Computed values

According to PBEsol on HSE06 geometries, an iridium substitutional on germanium (Ir_{Ge}) in rutile germanium dioxide (charge 0, spin 1/2, about D2h symmetry, nucleus: Ge with 6 O at 1.88 to 1.91 Å, 3.44 Å from the atom with the most spin, mean of 4 alike) has a quadrupole coupling eQVzz/h of ⁷³Ge of 14.0 MHz and a net spin on the atom (in its Voronoi cell) of 0.000 electrons.